Calculated properties

At the RPBE on r2SCAN geometries level, a Ru_N center in NbN (niobium nitride) (P6̄m2, no. 187) (remark: not checked against measurements; may not be converged with the cell's size) shows an E_sol(Ru) vs. bulk Ru and N₂ of 8.94 eV.
At the optB86b-vdW on r2SCAN geometries level, a Zn_Ni center in NiAl (nickel monoaluminide) (Pm3̄m, no. 221) (chemical potentials bounded by the elemental phases or spontaneous vacancy formation, competing compounds not considered) (remark: not checked against measurements) shows a Zn impurity formation energy in the Ni-rich limit, referenced to bulk Zn of 1.45 eV and a Zn impurity formation energy in the Al-rich limit, referenced to bulk Zn of 0.38 eV.
According to r2SCAN, interstitial F in WN (Pm-3m) (most stable site, F takes a site of N and pushes that atom out, F next to 4 W and 1 N, host N displaced off the lattice sites, F taken from F2 gas) (remark: not checked against measurements; the lowest interstitial has a host atom off its site, which may take a high barrier to reach; in the undisturbed crystal it would dissolve less, bind to vacancies much more strongly and perhaps move faster) has a solution energy E_sol excluding zero-point energy of -1.20 eV and a ZPE-corrected solution energy of -1.17 eV.
At the PBEsol on r2SCAN geometries level, a Pt_Cu center in CuAl₂ (copper dialuminide) (I4/mcm, no. 140) (remark: not checked against measurements) shows a solution energy of Pt relative to bulk Pt and bulk Cu of -1.67 eV.
According to PBE0-D3(BJ) on r2SCAN+rVV10 geometries, one CH4 molecule in porous OSG (SiCOH) network of composition Si₂₇C₁₈O₄₅H₅₄ with three Si atoms for every two methyl groups (most stable site in a single supercell, center 2.82 Å from the nearest unperturbed host atom, shortest guest–host distance d(H–H) = 2.53 Å) (remark: not checked against measurements; the glass is a bond-switching model) has a ΔE_sol (free gas → dissolved state, negative if exothermic) of -0.27 eV.
At the rev-vdW-DF2 on r2SCAN+rVV10 geometries level, one N2 molecule in amorphous SiO2 with one OH group to six Si (modelled as Si36O75H6) (at one cell's lowest site, centred 3.01 Å from the nearest atom of the undisturbed glass, closest contact N to O 3.02 Å) (remark: not checked against measurements; the glass is a bond-switching model) shows a ΔE_sol (free gas → dissolved state, negative if exothermic) of -0.21 eV.
According to HSE06 on r2SCAN geometries, a single interstitial Cu atom in a-GeSe (q = +1, EF = Eg/2 above the VBM, average of the lowest-energy sites of all cells) (remark: not checked against measurements; a learned potential made the glass) has an insertion energy relative to an isolated Cu atom of -3.16 eV.
According to PBEsol on rescaled r2SCAN geometries, Cl trapped at a vacancy in Ir (Fm-3m) (Cl next to 9 Ir, including the vacancy's formation, Cl taken from HCl with release of H2) (remark: not checked against measurements) has a solution energy E_sol excluding zero-point energy of 5.05 eV and an energy of dissolution (r2SCAN ZPVE included) of 5.04 eV.
According to r2SCAN+rVV10 on r2SCAN geometries, a single interstitial Ga atom in a-SiBCN:H with 8% H (q = 0, average of the lowest-energy sites of the cells) (remark: not checked against measurements; the glass is a bond-switching model; the guest binds to a flaw of the glass in some cells; the glass settled further in some cells) has a formation energy with μ_Ga = E(bulk Ga) of 0.16 eV and an insertion energy relative to an isolated Ga atom of -2.87 eV.
At the PBEsol on r2SCAN geometries level, Ag_i in a-Si:H ([H] = 10 at.%) (q = +1, EF = Eg/2 above the VBM, average of the lowest-energy sites of all cells) (remark: not checked against measurements; a learned potential made the glass; the glass settled further in some cells) shows a formation energy with μ_Ag = E(bulk Ag) of 0.32 eV and an insertion energy relative to an isolated Ag atom of -2.77 eV.
According to r2SCAN+rVV10, one H2O molecule in amorphous SiO₂ (low density) (lowest-energy solute site in one amorphous cell, centred 2.99 Å from the nearest atom of the solute-free host, minimum solute–host separation r(H–O) = 2.39 Å) (remark: not checked against measurements; the glass is a bond-switching model) has a ΔE_sol (free gas → dissolved state, negative if exothermic) of -0.55 eV and a zero-point vibrational energy (ZPVE) correction to the solution energy of 0.07 eV.
According to optB86b-vdW on r2SCAN geometries, Mn on C's site in TaC (Fm-3m) (remark: not checked against measurements) has a Mn impurity formation energy, referenced to bulk Mn and diamond of 4.78 eV.